Simulation summary

Task: estimate the CCSD(T) (PySCF, basis: cc-pV(T+d)Z) result for the SnHF + H$_3$Si–F insertion reaction.
Answer: well depth of the reactant complex 34.19 kJ mol⁻¹